Calculated properties

r2SCAN run on Cu2ZrTe3 in C2/m, (20-1) surface, slab: large finished: E_ads(H) from r2SCAN = 0.91 eV, r²SCAN adsorption energy of CO = -0.79 eV, atomic hydrogen adsorption energy minus CO adsorption energy from the r²SCAN meta-GGA = 1.70 eV
r2SCAN+rVV10 run on C2Hf4Si (1 3 0) surface in Cmcm, No. 63 finished: γ_surf = 2.1 J m⁻²